crystal	symmetry	case	theory	remark	result
(101) MoCr2Mn2 surface	No. 139	-	r²SCAN+rVV10	-	E_surf 2.57 J m-2
Sr3WP4	No. 14	-	r²SCAN+rVV10	-	formation energy per atom -1.01 eV per atom
Ni13Pt2	P-1	(011) surface	r²SCAN	-	E_surf 2.03 J m-2
ThMn2GeSi	No. 107	-	r²SCAN	-	calculated E_gap 0.00 eV
SrMnGeO5	No. 78	-	r²SCAN+U	-	formation energy per atom -2.35 eV per atom
In3P2	No. 8	NSP calculation	r²SCAN+rVV10	-	formation energy per atom -0.27 eV per atom
(21-30) LiFeAlH6 surface	No. 149	NSP calculation	r²SCAN	may be polar	E_surf 0.23 J m-2
Sr2Sn2Te	R-3m	-	the RPA on formation and cohesion (on r²SCAN's orbitals)	from white Sn	formation energy in the random phase approximation -1.16 eV per atom
LiTi3Te6	P-3m1	-	r²SCAN+rVV10	the magnetic order is undecided	magnetization M 0.10 μ_B/atom
Nb8C	No. 11	-	r²SCAN	-	mean atomic volume 16.7 Å^3/atom
CuNiF7	No. 2	element: Li	r²SCAN	-	average binding energy of interstitial Li 6.62 eV; V_avg for Li intercalation 6.62 V; volumetric swelling on lithium uptake 7.9 %; incorporated Li content x (atoms/f.u.) 0.5; ΔE vs. competing phases (Li-filled host) 69 meV per atom
(100) MgZn3O4 surface	No. 139	-	r²SCAN	-	E_surf 0.90 J m-2